Relaxed structures from a DFT study of Hf on Si's site near the interface of monoclinic HfO2(001) on amorphous SiO2

They can include metastable forms and reference structures, such as a clean host or a free molecule. Learned potentials proposed many of the starting structures, and made any amorphous part.

A periodic cell (Hf51O178Si38, charge +1, net moment 1 μB), relaxed in r2SCAN:
267
Lattice="11.4649 0 0 0.1224 11.5557 0 0 0 26.6217" pbc="T T T"
O 2.771 8.46 0.113
O 7.854 8.92 0.143
O 3.438 11.289 0.083
O 10.517 1.83 0.152
O 6.096 4.116 0.194
O 0.632 4.024 0.276
O 9.675 5.29 0.376
O 0.553 9.232 0.506
O 2.84 2.245 0.582
O 7.423 0.264 0.68
O 5.537 6.85 0.723
Hf 5.663 11.37 0.741
Hf 3.626 6.726 0.954
Hf 9.965 9.038 1.016
Hf 7.808 4.516 1.174
Hf 0.786 2.215 1.288
Hf 9.139 0.778 1.404
Hf 4.637 3.139 1.483
Hf 2.38 10.035 1.533
Hf 0.095 5.532 1.637
O 8.314 2.736 1.738
Hf 6.84 7.96 1.666
O 1.177 0.249 1.768
O 3.616 4.873 1.79
O 5.809 9.668 1.854
O 10.599 7.327 1.984
O 5.432 1.414 2.384
O 7.786 6.128 2.413
O 10.108 10.685 2.432
O 3.318 8.313 2.551
O 0.907 3.725 2.682
O 1.68 6.27 2.735
O 8.584 8.65 2.731
O 10.8 1.712 2.759
O 6.288 4.022 2.753
O 3.845 10.928 2.767
O 10.279 5.071 3.203
O 8.138 0.583 3.289
O 3.536 2.84 3.285
O 1.243 9.693 3.253
O 5.895 7.547 3.467
Hf 7.125 2.3 3.694
Hf 2.586 4.614 3.74
Hf 9.489 6.959 3.72
Hf 4.828 9.32 3.75
Hf 0.336 11.526 3.666
Hf 3.959 1.001 4.065
Hf 1.773 7.907 4.129
Hf 8.654 10.309 4.111
Hf 10.858 3.316 4.204
Hf 6.307 5.661 4.173
O 1.926 0.77 4.41
O 6.641 10.028 4.433
O 8.837 3.03 4.492
O 4.317 5.376 4.471
O 11.23 7.52 4.552
O 5.867 1.308 5.033
O 8.21 5.917 5.099
O 10.547 10.537 5.051
O 1.318 3.622 5.17
O 3.647 8.23 5.151
O 11.146 1.458 5.348
O 4.366 10.71 5.341
O 6.584 3.771 5.36
O 2.054 6.063 5.385
O 8.952 8.374 5.366
O 3.593 1.994 5.931
O 1.36 8.951 5.902
O 8.273 11.279 5.93
O 10.484 4.379 5.962
O 5.951 6.57 6.045
Hf 1.585 1.719 6.319
Hf 10.847 8.602 6.348
Hf 6.271 10.944 6.307
Hf 8.465 4.043 6.354
Hf 3.925 6.338 6.385
Hf 9.9 0.4 6.729
Hf 5.312 2.731 6.73
Hf 0.77 5.043 6.819
Hf 7.696 7.333 6.794
Hf 3.098 9.631 6.755
O 2.126 11.417 7.038
O 8.961 2.224 7.122
O 4.352 4.511 7.129
O 6.704 9.106 7.085
O 11.317 6.844 7.233
O 10.876 10.252 7.646
O 6.206 1.025 7.656
O 1.649 3.325 7.741
O 8.569 5.635 7.762
O 4.001 7.933 7.764
O 4.773 10.501 7.929
O 0.094 1.269 7.955
O 7.005 3.612 7.984
O 2.438 5.898 8.034
O 9.343 8.176 8.027
O 8.826 0.071 8.524
O 1.998 9.275 8.503
O 4.286 2.423 8.551
O 11.149 4.692 8.625
O 6.667 7.024 8.679
Hf 7.908 1.863 8.913
Hf 1.085 11.094 8.891
Hf 3.319 4.194 8.994
Hf 5.662 8.794 8.952
Hf 10.225 6.505 9.08
Hf 4.698 0.581 9.297
Hf 0.159 2.878 9.394
Hf 7.094 5.196 9.448
Hf 9.377 9.813 9.369
Hf 2.491 7.538 9.471
O 2.7 0.243 9.665
O 7.385 9.532 9.716
O 9.631 2.43 9.868
O 5.089 4.886 9.858
O 0.525 7.084 9.925
O 11.26 10.114 10.209
O 6.59 0.83 10.253
O 2.026 3.165 10.318
O 8.965 5.372 10.401
O 4.432 7.724 10.393
O 0.454 0.98 10.547
O 7.327 3.285 10.533
O 5.132 10.223 10.514
O 2.827 5.595 10.642
O 9.685 7.916 10.721
O 4.314 1.602 11.076
O 2.114 8.83 11.106
O 8.967 10.941 11.138
O 11.251 3.855 11.268
Hf 2.306 1.202 11.542
O 6.712 6.098 11.517
Hf 9.211 3.616 11.604
Hf 4.705 5.909 11.646
Hf 7.056 10.454 11.609
Hf 0.113 8.242 11.719
Hf 6.126 2.185 11.802
Hf 10.748 11.526 11.844
Hf 3.858 9.458 11.912
Hf 1.55 4.586 12.056
Hf 8.409 7.019 12.383
O 7.51 8.743 12.357
O 3.026 11.133 12.351
O 5 3.847 12.487
O 1.463 6.873 12.58
O 11.002 9.824 12.715
O 9.637 1.653 12.795
O 7.212 0.661 12.881
O 2.536 2.881 12.856
O 7.604 3.066 13.048
O 4.01 7.702 13.009
O 0.709 0.666 13.133
O 9.349 4.928 13.101
O 5.46 10.504 13.092
O 10.482 7.061 13.165
O 3.281 5.39 13.285
O 4.778 1.589 13.612
Si 3.994 3.092 13.553
Si 2.712 6.885 13.607
Si 8.249 1.701 13.655
O 0.468 4.775 13.672
Si 10.579 5.581 13.956
Si 5.039 0.041 14.255
O 1.603 9.841 14.268
O 8.088 6.938 14.357
Si 0.851 11.316 14.466
O 10.798 11.077 15.033
O 3.877 3.523 15.059
O 2.285 7.42 15.077
O 3.938 11.019 15.096
O 8.206 1.686 15.276
O 6.148 0.255 15.397
Si 1.594 8.819 15.544
O 8.956 9.172 15.482
O 10.396 5.406 15.557
O 1.545 0.443 15.706
Si 8.242 7.721 15.744
O 11.504 8.686 15.947
Si 10.336 9.83 15.978
Si 6.889 1.408 16.239
Si 2.908 11.137 16.321
O 5.996 2.763 16.415
O 6.777 7.925 16.369
Si 4.604 3.609 16.486
O 2.424 9.619 16.7
O 4.785 5.188 16.762
O 9.068 6.993 16.967
Si 10.27 5.919 17.088
O 3.53 3.006 17.519
O 0.203 6.598 17.548
O 10.184 10.393 17.469
O 3.418 0.352 17.577
O 4.597 7.745 17.645
O 7.197 0.828 17.714
Si 6.101 8.372 17.749
Si 4.24 6.182 17.926
O 6.299 9.961 17.858
O 2.666 6.02 18.151
O 10.004 4.791 18.265
Si 3.062 1.728 18.371
O 1.484 1.745 18.681
Si 7.016 11.127 18.723
Si 1.238 6.413 18.771
Si 10.045 10.639 19.047
O 6.73 7.745 19.122
O 5.055 5.705 19.241
O 10.718 0.43 19.435
O 8.452 10.724 19.378
O 1.363 7.778 19.61
O 3.947 1.775 19.704
Si 10.725 4.458 19.716
O 0.68 5.24 19.733
Si 0.365 1.525 19.838
O 10.757 9.428 19.863
O 5.93 11.429 19.882
O 11.009 2.899 19.982
Si 6.232 6.494 20.009
O 7.47 5.523 20.313
O 1.818 10.192 20.445
Si 0.731 8.977 20.46
Si 4.804 0.84 20.692
O 9.854 4.944 21.003
O 1.163 1.063 21.198
O 5.574 6.917 21.443
O 5.822 1.793 21.497
O 3.665 0.058 21.584
Si 8.367 5.086 21.585
Si 2.179 11.302 21.583
O 5.247 4.281 21.992
O 0.523 8.54 22.016
O 7.773 3.655 22.137
Si 6.272 3.067 22.353
Si 5.091 5.813 22.512
O 8.25 6.245 22.744
O 1.682 10.663 23.02
O 3.63 6.066 23.085
Si 0.722 9.373 23.383
O 6.138 2.496 23.883
O 5.969 5.898 23.871
O 1.909 4.575 23.991
Si 7.34 6.681 24.025
O 10.758 9.811 23.986
O 7.084 8.254 24.254
O 10.155 0.7 24.375
Si 3.311 5.203 24.43
O 10.371 5.873 24.449
O 11.081 3.049 24.458
O 8.27 10.481 24.543
O 1.327 8.419 24.55
O 3.644 1.442 24.68
O 4.252 3.947 24.825
Si 9.811 10.782 24.84
Si 4.895 2.494 24.888
Hf 0.361 4.741 25.057
Si 11.081 1.676 25.222
Si 7.241 9.489 25.305
O 7.95 6.139 25.453
O 1.153 1.158 25.661
Si 9.542 6.367 25.72
O 5.899 10.274 25.708
O 3.297 6.087 25.755
Si 2.766 1.088 25.996
O 9.977 7.864 26.015
Si 1.272 8.127 26.132
O 5.344 1.989 26.405
O 0.843 6.584 26.509
O 9.958 10.789 26.472

A periodic cell (Hf51O178Si38, charge -1, net moment 1 μB), relaxed in r2SCAN:
267
Lattice="11.4649 0 0 0.1224 11.5557 0 0 0 26.6217" pbc="T T T"
O 3.348 11.273 0.017
O 10.47 1.934 0.175
O 9.935 5.179 0.238
O 2.765 8.521 0.168
O 7.921 9.075 0.174
O 0.748 4.059 0.305
O 6.04 4.13 0.319
O 7.855 6.494 0.272
O 0.528 9.281 0.532
O 2.803 2.229 0.59
O 7.407 0.298 0.65
Hf 5.665 11.346 0.654
Hf 9.944 9.084 1.011
Hf 3.435 6.708 1.097
O 5.321 6.878 1.108
Hf 0.777 2.259 1.287
Hf 7.613 4.586 1.259
Hf 9.091 0.86 1.419
Hf 4.668 3.133 1.415
Hf 2.381 10.09 1.55
Hf 6.895 7.861 1.615
Hf 0.087 5.534 1.666
O 1.152 0.281 1.781
O 8.273 2.754 1.813
O 3.505 4.787 1.801
O 5.828 9.646 1.815
O 10.521 7.308 1.969
O 5.455 1.432 2.389
O 10.094 10.724 2.434
O 3.281 8.374 2.617
O 0.898 3.745 2.722
O 7.757 6.091 2.707
O 1.718 6.317 2.744
O 3.864 10.971 2.73
O 10.788 1.746 2.785
O 6.227 4.048 2.838
O 8.584 8.675 2.751
O 8.134 0.604 3.309
O 3.552 2.839 3.337
O 10.322 5.119 3.299
O 1.224 9.729 3.278
O 5.994 7.625 3.579
Hf 0.203 0 3.659
Hf 7.129 2.333 3.677
Hf 2.611 4.595 3.729
Hf 9.461 6.978 3.746
Hf 4.882 9.322 3.697
Hf 3.983 1.012 4.043
Hf 1.785 7.945 4.143
Hf 8.659 10.326 4.093
Hf 10.853 3.335 4.22
Hf 6.318 5.705 4.236
O 1.93 0.783 4.422
O 6.652 10.113 4.429
O 8.834 3.06 4.539
O 4.301 5.45 4.474
O 11.23 7.579 4.552
O 5.869 1.329 5.057
O 10.547 10.552 5.067
O 1.319 3.626 5.199
O 8.239 5.941 5.238
O 3.659 8.241 5.178
O 4.37 10.712 5.332
O 11.145 1.467 5.369
O 6.585 3.796 5.408
O 2.029 6.082 5.407
O 8.942 8.403 5.391
O 1.369 8.979 5.93
O 3.601 1.989 5.962
O 10.493 4.371 6.022
O 8.282 11.295 5.955
O 5.947 6.574 6.129
Hf 1.598 1.734 6.304
Hf 10.851 8.627 6.332
Hf 6.278 10.976 6.286
Hf 8.468 4.067 6.376
Hf 3.914 6.367 6.378
Hf 9.904 0.415 6.724
Hf 5.315 2.744 6.722
Hf 3.121 9.654 6.738
Hf 0.778 5.058 6.812
Hf 7.708 7.351 6.82
O 4.324 4.516 7.124
O 6.695 9.124 7.088
O 2.131 11.431 7.052
O 8.969 2.235 7.152
O 11.305 6.858 7.238
O 6.219 1.05 7.677
O 10.883 10.273 7.663
O 1.657 3.347 7.763
O 8.583 5.649 7.843
O 4.006 7.962 7.786
O 4.776 10.534 7.933
O 0.106 1.29 7.971
O 7.011 3.635 8.014
O 2.442 5.931 8.046
O 9.349 8.201 8.039
O 8.843 0.094 8.548
O 2.01 9.299 8.514
O 4.3 2.444 8.576
O 11.168 4.719 8.666
O 6.684 7.056 8.728
Hf 7.918 1.88 8.912
Hf 5.67 8.819 8.939
Hf 1.098 11.111 8.881
Hf 3.322 4.209 8.976
Hf 10.238 6.526 9.075
Hf 4.715 0.601 9.291
Hf 0.172 2.893 9.389
Hf 9.392 9.834 9.359
Hf 7.11 5.215 9.457
Hf 2.504 7.565 9.453
O 2.715 0.257 9.679
O 7.395 9.57 9.71
O 9.642 2.451 9.889
O 5.094 4.911 9.855
O 0.538 7.122 9.926
O 11.272 10.13 10.223
O 6.601 0.842 10.268
O 2.038 3.173 10.332
O 4.434 7.74 10.404
O 8.971 5.416 10.47
O 5.141 10.238 10.516
O 0.468 0.995 10.559
O 7.341 3.303 10.552
O 2.825 5.607 10.641
O 9.694 7.949 10.714
O 4.329 1.609 11.093
O 2.123 8.866 11.111
O 8.976 10.958 11.153
O 11.265 3.863 11.286
Hf 2.323 1.209 11.537
O 6.708 6.106 11.526
Hf 9.227 3.631 11.612
Hf 4.707 5.932 11.626
Hf 7.068 10.463 11.598
Hf 0.128 8.28 11.7
Hf 6.141 2.198 11.801
Hf 10.756 11.544 11.838
Hf 3.864 9.475 11.906
Hf 1.573 4.587 12.033
Hf 8.423 7.017 12.33
O 7.525 8.745 12.336
O 3.044 11.153 12.38
O 5.008 3.849 12.492
O 1.471 6.916 12.583
O 11.013 9.851 12.731
O 9.644 1.658 12.821
O 7.215 0.671 12.896
O 2.542 2.885 12.864
O 4.023 7.73 13.016
O 7.609 3.079 13.066
O 9.382 4.915 13.132
O 10.484 7.076 13.127
O 5.481 10.502 13.094
O 0.702 0.671 13.15
O 3.294 5.41 13.27
Si 4.004 3.09 13.547
O 4.777 1.587 13.63
Si 2.727 6.902 13.592
Si 8.251 1.712 13.663
O 0.511 4.803 13.666
Si 10.622 5.611 13.922
Si 5.042 0.035 14.25
O 8.046 6.912 14.308
O 1.617 9.835 14.265
Si 0.847 11.3 14.463
O 3.892 3.535 15.052
O 2.322 7.415 15.08
O 3.952 10.98 15.092
O 10.81 11.041 15.076
O 8.199 1.692 15.289
O 6.135 0.259 15.41
O 10.479 5.51 15.529
Si 1.609 8.802 15.528
O 8.961 9.105 15.466
O 1.558 0.436 15.695
Si 8.177 7.681 15.696
O 11.515 8.622 15.893
Si 10.342 9.756 15.962
Si 6.884 1.406 16.248
O 6.712 7.955 16.301
Si 2.913 11.121 16.304
O 5.992 2.765 16.446
Si 4.597 3.614 16.486
O 2.4 9.617 16.702
O 4.748 5.197 16.768
O 8.916 6.888 16.936
Si 10.202 5.92 17.056
O 3.514 2.999 17.505
O 10.186 10.252 17.476
O 3.45 0.335 17.551
O 4.522 7.767 17.559
O 7.205 0.801 17.713
O 11.456 6.73 17.686
Si 6.043 8.348 17.702
Si 4.101 6.222 17.855
O 6.288 9.929 17.875
O 2.505 6.096 17.956
O 10.019 4.655 18.094
Si 3.083 1.704 18.35
O 1.503 1.688 18.648
Si 7.024 11.097 18.721
Si 1.145 6.415 18.762
Si 10.055 10.549 19.043
O 6.623 7.647 19.055
O 4.768 5.767 19.251
O 10.752 0.339 19.381
O 8.462 10.677 19.364
Si 10.7 4.349 19.564
O 0.655 5.136 19.625
O 3.974 1.762 19.676
O 1.355 7.686 19.721
Si 0.378 1.448 19.793
O 10.992 2.806 19.896
Si 6.07 6.415 19.949
O 10.759 9.361 19.895
O 5.959 11.425 19.888
O 7.243 5.313 20.068
Si 0.73 8.928 20.522
O 1.824 10.136 20.458
Si 4.823 0.84 20.686
O 9.73 4.855 20.749
O 1.17 1.016 21.16
Si 8.247 5.054 21.318
O 5.548 6.861 21.42
O 3.679 0.037 21.545
O 5.82 1.804 21.494
Si 2.199 11.27 21.577
O 5.169 4.277 22.022
O 7.702 3.71 22.096
O 0.512 8.546 22.082
O 8.223 6.424 22.21
Si 6.215 3.087 22.38
Si 5.15 5.806 22.587
O 1.732 10.659 23.021
O 3.739 6.117 23.228
Si 0.739 9.409 23.434
Si 7.639 6.678 23.719
O 6.243 5.878 23.776
O 6.04 2.518 23.895
O 10.797 9.932 23.993
O 1.731 4.989 24.157
O 7.344 8.168 24.289
O 10.113 0.815 24.382
O 10.965 3.204 24.486
Si 3.252 5.29 24.549
O 8.302 10.519 24.51
O 3.488 1.465 24.585
O 8.742 5.897 24.597
O 1.325 8.458 24.599
O 4.098 3.924 24.835
Si 4.773 2.463 24.895
Si 9.824 10.88 24.854
Si 11.019 1.813 25.238
Hf 0.15 4.899 25.23
Si 7.331 9.477 25.294
O 5.932 10.203 25.633
O 1.079 1.253 25.659
O 3.434 6.161 25.851
Si 2.711 1.109 25.973
Si 9.258 6.454 26.032
O 10.007 7.871 25.986
Si 1.278 8.183 26.188
O 5.177 1.813 26.351
O 9.982 10.864 26.472
O 0.927 6.641 26.611

A periodic cell (Hf51O178Si38), relaxed in r2SCAN:
267
Lattice="11.4649 0 0 0.1224 11.5557 0 0 0 26.6217" pbc="T T T"
O 3.33 11.251 0.005
O 10.461 1.968 0.156
O 0.727 4.089 0.213
O 9.963 5.275 0.187
O 7.733 6.462 0.209
O 2.775 8.498 0.195
O 7.949 9.055 0.185
O 5.954 4.086 0.3
O 0.537 9.29 0.514
O 7.4 0.279 0.65
O 2.777 2.215 0.565
Hf 5.663 11.323 0.623
Hf 9.964 9.128 1.032
Hf 3.455 6.702 1.162
O 5.345 6.779 1.248
Hf 0.765 2.251 1.267
Hf 7.493 4.573 1.269
Hf 9.072 0.884 1.416
Hf 4.604 3.095 1.415
Hf 2.38 10.09 1.564
Hf 0.089 5.572 1.67
Hf 6.881 7.884 1.651
O 1.149 0.298 1.773
O 8.24 2.778 1.778
O 3.453 4.761 1.797
O 5.795 9.626 1.802
O 10.52 7.33 1.961
O 5.437 1.43 2.393
O 10.084 10.744 2.426
O 3.28 8.379 2.639
O 0.871 3.765 2.659
O 7.756 6.103 2.688
O 1.705 6.337 2.716
O 8.584 8.688 2.748
O 3.851 10.97 2.738
O 10.782 1.757 2.763
O 6.187 4.056 2.835
O 8.136 0.631 3.301
O 3.516 2.829 3.333
O 10.314 5.133 3.257
O 1.202 9.736 3.265
O 6.03 7.669 3.621
Hf 0.194 0.016 3.665
Hf 7.103 2.342 3.686
Hf 2.598 4.593 3.73
Hf 4.87 9.335 3.725
Hf 9.444 6.992 3.755
Hf 3.973 1.01 4.056
Hf 8.646 10.347 4.1
Hf 10.834 3.346 4.205
Hf 6.304 5.725 4.235
Hf 1.772 7.96 4.159
O 1.92 0.778 4.422
O 4.284 5.476 4.445
O 6.64 10.158 4.411
O 8.82 3.079 4.514
O 11.218 7.581 4.545
O 5.861 1.345 5.057
O 10.54 10.568 5.059
O 1.301 3.632 5.166
O 8.23 5.957 5.225
O 3.652 8.257 5.185
O 4.364 10.726 5.337
O 11.133 1.484 5.352
O 6.575 3.81 5.394
O 2.017 6.091 5.388
O 8.932 8.42 5.381
O 1.356 8.994 5.923
O 3.589 2 5.956
O 10.481 4.388 5.994
O 8.275 11.305 5.95
O 5.934 6.568 6.126
Hf 1.586 1.743 6.306
Hf 10.837 8.639 6.338
Hf 6.272 10.988 6.297
Hf 8.457 4.078 6.373
Hf 3.9 6.378 6.38
Hf 9.899 0.428 6.728
Hf 5.306 2.757 6.726
Hf 0.762 5.07 6.807
Hf 7.696 7.361 6.82
Hf 3.111 9.667 6.752
O 8.959 2.248 7.137
O 4.308 4.523 7.105
O 6.68 9.131 7.072
O 2.124 11.445 7.05
O 11.296 6.869 7.227
O 6.209 1.057 7.671
O 1.646 3.357 7.745
O 10.875 10.281 7.657
O 8.574 5.655 7.829
O 3.997 7.967 7.783
O 4.767 10.541 7.932
O 0.096 1.299 7.963
O 7 3.642 8.002
O 2.43 5.94 8.03
O 9.339 8.21 8.028
O 8.836 0.106 8.54
O 2 9.31 8.51
O 4.293 2.455 8.571
O 11.159 4.727 8.649
O 6.682 7.068 8.718
Hf 7.911 1.89 8.912
Hf 5.662 8.828 8.943
Hf 1.091 11.124 8.887
Hf 3.313 4.221 8.971
Hf 10.228 6.535 9.075
Hf 4.704 0.611 9.296
Hf 0.163 2.904 9.389
Hf 9.386 9.843 9.361
Hf 7.104 5.224 9.455
Hf 2.496 7.573 9.456
O 2.706 0.269 9.678
O 7.388 9.582 9.698
O 5.088 4.924 9.837
O 9.635 2.463 9.876
O 0.529 7.129 9.915
O 11.268 10.141 10.218
O 6.596 0.854 10.261
O 2.035 3.184 10.324
O 4.433 7.751 10.397
O 7.335 3.313 10.545
O 8.97 5.422 10.456
O 5.134 10.248 10.511
O 0.462 1.008 10.559
O 2.821 5.62 10.623
O 9.687 7.961 10.702
O 4.324 1.611 11.095
O 2.119 8.871 11.104
O 8.972 10.967 11.144
O 11.259 3.872 11.274
Hf 2.317 1.221 11.547
O 6.706 6.113 11.513
Hf 9.222 3.639 11.61
Hf 4.705 5.939 11.617
Hf 7.063 10.476 11.595
Hf 0.121 8.287 11.695
Hf 6.137 2.206 11.801
Hf 10.752 11.553 11.841
Hf 3.861 9.483 11.906
Hf 1.573 4.595 12.027
Hf 8.414 7.028 12.337
O 7.516 8.755 12.328
O 3.033 11.158 12.373
O 5.006 3.859 12.469
O 1.466 6.916 12.567
O 11.001 9.854 12.724
O 9.642 1.669 12.809
O 7.214 0.679 12.889
O 2.547 2.898 12.875
O 4.019 7.731 13.004
O 7.607 3.086 13.062
O 9.376 4.927 13.124
O 10.479 7.084 13.114
O 5.476 10.52 13.08
O 0.699 0.671 13.155
O 3.29 5.412 13.248
O 4.774 1.603 13.64
Si 4.014 3.116 13.551
Si 2.722 6.903 13.579
Si 8.25 1.718 13.658
O 0.505 4.804 13.65
Si 10.621 5.62 13.91
Si 5.04 0.043 14.248
O 8.037 6.921 14.31
O 1.611 9.825 14.255
Si 0.848 11.293 14.466
O 3.97 3.617 15.041
O 2.314 7.4 15.067
O 3.952 10.969 15.078
O 10.81 11.032 15.075
O 8.206 1.685 15.283
O 6.139 0.251 15.404
O 10.494 5.528 15.515
Si 1.6 8.787 15.516
O 8.949 9.104 15.474
O 1.565 0.417 15.7
Si 8.174 7.676 15.708
O 11.506 8.605 15.876
Si 10.34 9.745 15.958
Si 6.899 1.387 16.249
O 6.714 7.928 16.333
Si 2.921 11.093 16.298
O 6.007 2.74 16.469
Si 4.623 3.602 16.504
O 2.402 9.59 16.689
O 4.797 5.159 16.888
O 8.928 6.883 16.939
Si 10.217 5.921 17.046
O 3.497 2.944 17.449
O 10.202 10.231 17.477
O 3.471 0.284 17.551
O 4.528 7.746 17.596
O 7.235 0.768 17.704
O 11.466 6.726 17.695
Si 6.047 8.326 17.734
Si 4.107 6.208 17.923
O 6.29 9.908 17.893
O 2.511 6.071 17.968
O 10.038 4.635 18.06
Si 3.097 1.663 18.327
O 1.52 1.629 18.634
Si 7.043 11.076 18.721
Si 1.151 6.395 18.77
Si 10.064 10.514 19.043
O 6.622 7.638 19.102
O 10.764 0.296 19.397
O 4.723 5.815 19.365
O 8.474 10.642 19.369
Si 10.715 4.309 19.522
O 3.998 1.755 19.648
O 0.659 5.109 19.621
Si 0.393 1.411 19.775
O 1.366 7.651 19.75
O 11.009 2.769 19.851
O 10.764 9.32 19.893
O 5.991 11.429 19.895
Si 6.068 6.422 20.015
O 7.222 5.29 20.094
Si 0.735 8.905 20.525
O 1.827 10.114 20.461
Si 4.835 0.834 20.669
O 9.731 4.783 20.709
O 1.182 1.004 21.154
Si 8.265 4.995 21.295
O 3.69 0.025 21.522
O 5.804 1.802 21.508
O 5.633 6.856 21.523
Si 2.214 11.26 21.561
O 7.725 3.667 22.107
O 5.204 4.279 22.095
O 0.51 8.546 22.096
O 8.33 6.36 22.204
Si 6.23 3.061 22.401
Si 5.245 5.793 22.686
O 1.758 10.662 23.018
O 3.834 6.11 23.341
Si 0.761 9.425 23.43
Si 7.789 6.643 23.707
O 6.404 5.821 23.834
O 6.046 2.495 23.921
O 10.829 9.957 24.012
O 1.719 5.03 24.251
O 7.468 8.119 24.304
O 10.092 0.845 24.369
O 11.012 3.228 24.485
O 8.317 10.511 24.509
O 3.477 1.436 24.568
Si 3.271 5.279 24.62
O 9.02 5.963 24.579
O 1.342 8.46 24.592
Si 9.833 10.899 24.849
Si 4.763 2.428 24.897
O 4.065 3.882 24.867
Si 11.018 1.82 25.227
Hf 0.077 4.948 25.22
Si 7.372 9.448 25.291
O 1.063 1.241 25.646
O 5.957 10.142 25.625
O 3.456 6.14 25.925
Si 2.698 1.083 25.953
O 10.018 7.867 26
Si 9.165 6.532 26.113
Si 1.301 8.193 26.182
O 5.15 1.758 26.35
O 0.881 6.653 26.545
O 9.986 10.89 26.469
